| formula | space group | case | method | formation energy E_f [eV] |
|---|---|---|---|---|
| Y3Ni4B4C3 | I4/mmm | neutral C vacancy, site 4e at 0 0 0.2, C-rich | DFT-r2SCAN | 0.84 |
| Mn₄GaAl | No. 2 | point defect V_Ga×, Ga-rich growth conditions | DFT-r2SCAN | 1.83 |
| CaTi5O11 | Pnma | neutral O vacancy, site 4c at 0.42 0.25 0.5, O-rich | DFT-r2SCAN | 4.76 |
| rutile-type iridium(IV) oxide | - | point defect V_Ir×, Ir-rich growth conditions | DFT-r2SCAN | 3.92 |
| Mo₃B₂ | No. 127 | point defect V_Mo×, under Mo-rich growth conditions, 2a site at x = 0, y = 0, z = 0 | DFT-r2SCAN | 1.44 |
| BiIn₂S₄ | No. 126 | point defect V_S×, S-rich growth conditions | r²SCAN+rVV10 | 2.24 |
| BaSr2MgSi2O8 | P-3m1 | neutral O vacancy, site 2d at 1/3 2/3 1.0, O-rich | DFT-r2SCAN | 5.94 |
| chromium heminitride | No. 162 | point defect V_Cr×, Cr-rich growth conditions | DFT-r2SCAN | 1.07 |